First-principles data

1. trigonal Be$_{2}$MgTe$_{2}$Se in P3m1: r2SCAN+rVV10 formation energy -0.78 eV per atom
2. rhombohedral Ti$_{2}$N$_{3}$H$_{2}$ in R$\bar{3}$m: r2SCAN+D4 formation energy -1.23 eV per atom
3. GdGe39PSe8S31 in P1: DFT-r2SCAN formation energy -0.27 eV per atom
4. orthorhombic Lu$_{2}$Pr$_{2}$BaO$_{7}$ in Cmc2$_{1}$: r2SCAN+rVV10 formation energy -3.63 eV per atom
5. YPd3S4 in Pm-3n: DFT-r2SCAN formation energy -1.05 eV per atom
6. Cs14O3Te2 in R-3m: r2SCAN+rVV10 formation energy -0.98 eV per atom
7. monoclinic trimagnesium diarsenate (Mg$_{3}$(AsO$_{4}$)$_{2}$) in P2$_{1}$/c: DFT-HSE06 formation energy -2.12 eV per atom [experiment: Mg3(AsO4)2 (phase not stated): formation enthalpy = -3059.8 kJ/mol (single crystal, 298.15 K)]
8. orthorhombic Ti$_{2}$Hf$_{4}$CsSi$_{10}$Te$_{2}$ in Amm2: r2SCAN+rVV10 formation energy -0.67 eV per atom
9. orthorhombic CuNaK$_{4}$O$_{3}$ in Immm: r2SCAN+rVV10 formation energy -1.20 eV per atom
10. rhombohedral Sc$_{2}$Li$_{3}$RbSb$_{2}$Te$_{2}$ in R3m: r2SCAN+rVV10 formation energy -1.09 eV per atom
11. trigonal W$_{8}$Hg$_{3}$S$_{16}$ in P$\bar{3}$m1: DFT-r2SCAN formation energy -0.79 eV per atom
12. rock salt europous oxide: DFT-r2SCAN formation energy -3.03 eV per atom [experiment: formation enthalpy = -589.9 kJ/mol, or -3.057 eV/atom (cubic, 298 K)]
13. cubic ordered Mg$_{0.25}$Hg$_{0.75}$S in P$\bar{4}$3m: HSEsol formation energy -0.59 eV per atom
14. triclinic W$_{3}$Al$_{2}$Li$_{2}$TeO$_{16}$ in P1: DFT-r2SCAN formation energy -2.35 eV per atom
15. monoclinic KSbP$_{2}$S$_{6}$ in P2$_{1}$: DFT-r2SCAN formation energy -0.58 eV per atom
16. tetragonal Tl$_{5}$Pd$_{19}$ in P4/mmm: DFT-r2SCAN formation energy -0.20 eV per atom